## bare Si(100), with buckled dimers (p(2×2)), one impact of a neutral 35 eV Ar atom, incident along the normal, on a line that passes 1.79 Å from Si at the top and 0.84 Å from Si 1.4 Å below the top, slab at 0 K
r²SCAN molecular dynamics results
remark: one trajectory, not a mean
maximum penetration depth of Ar below the topmost surface atom (negative if above it): 1.65 angstrom
closest-approach distance r_min of the projectile to any silicon atom: 1.62 angstrom
maximum recoil energy of any Si target atom: 7.02 eV